Simulation summary

orthorhombic CrMoO4 [Cmmm] by r2SCAN+U → magnetic moment 0.67 μ_B/atom
orthorhombic SrGdAgSe2S [Cmcm] by r2SCAN+rVV10 → magnetic moment 0.00 μ_B/atom
monoclinic Na9CeSi4S12 [C2] by r²SCAN → magnetic moment 0.00 μ_B/atom
monoclinic Sr2BiNiO6 [P21/c] by r2SCAN+U → magnetic moment 0.10 μ_B/atom
trigonal KNaWF6 [P-31c] by r2SCAN+U → magnetic moment 0.22 μ_B/atom
orthorhombic CsSrFeF6 [Imma] by r2SCAN+U → magnetic moment 0.00 μ_B/atom
orthorhombic CsRb2AgF5 [Immm] by r²SCAN → magnetic moment 0.11 μ_B/atom
Ta5Fe [C2/m] by r²SCAN → magnetic moment 0.07 μ_B/atom
orthorhombic Y6Co2Ga [Immm] by r²SCAN → magnetic moment 0.00 μ_B/atom
FrGdHgSe3 [Cmcm] by r2SCAN+rVV10 → magnetic moment 0.00 μ_B/atom
orthorhombic Hf3Mn4Si4 [Immm] by r²SCAN → magnetic moment 0.00 μ_B/atom
orthorhombic CoNiP2 [Pmc21] by r²SCAN → magnetic moment 0.00 μ_B/atom
orthorhombic LaCo6Zn6 [Immm] by r²SCAN → magnetic moment 0.65 μ_B/atom
orthorhombic Cr2O5 [P212121] by r2SCAN+U → magnetic moment 0.29 μ_B/atom
monoclinic Ag2CuFeF7 [C2/c] by r2SCAN+U → magnetic moment 0.00 μ_B/atom
monoclinic CeU3Pu2N6 [C2/m] by r²SCAN → magnetic moment 0.36 μ_B/atom
CuNiCoO4 [C2/m] by r2SCAN+U → magnetic moment 0.00 μ_B/atom
Mn2Fe(PO4)3 [C2/c] by r2SCAN+U → magnetic moment 0.17 μ_B/atom
cubic Fr2RbCuF6 [Fm-3m] by r²SCAN → magnetic moment 0.00 μ_B/atom
cubic LiRa2AmO6 [Fm-3m] by r²SCAN → magnetic moment 0.00 μ_B/atom
Ti3Bi [P21/m] by r²SCAN → magnetic moment 0.00 μ_B/atom
monoclinic Na3Ba2NpSe6 [C2/m] by r2SCAN+rVV10 → magnetic moment 0.00 μ_B/atom
Mn2Ni2GeSi [Pmc21] by r²SCAN → magnetic moment 1.05 μ_B/atom
Ti6NbAl5 [Cmmm] by r²SCAN → magnetic moment 0.05 μ_B/atom
monoclinic Li3NpPu2Se6 [C2/m] by r²SCAN → magnetic moment 1.17 μ_B/atom
K2PuOs3O12 [C2] by r²SCAN → magnetic moment 0.00 μ_B/atom
monoclinic Mn4CrTe8 [C2/m] by r2SCAN+rVV10 → magnetic moment 1.39 μ_B/atom
trigonal ZrTiFe4 [P-3m1] by r²SCAN → magnetic moment 1.18 μ_B/atom
tetragonal Ti4NiZn3 [P4/mmm] by r²SCAN → magnetic moment 0.00 μ_B/atom
AgFeV2O7 [P-1] by r2SCAN+U → magnetic moment 0.00 μ_B/atom
triclinic K2FeMo2O8·2H2O [P-1] by r2SCAN+U → magnetic moment 0.21 μ_B/atom
rhombohedral CoFeN2 [R3m] by r²SCAN → magnetic moment 0.00 μ_B/atom